DFT results

Formula; Space group; System; Functional; Volume [Å^3/atom]
trigonal ordered Cd0.5Zn0.5O; P3m1, No. 156; -1.5% (0001) biaxial strain; LDA; 13.3
MnP-type ruthenium arsenide; -; uniaxially strained by -1% along [001]; PBEsol; 14.9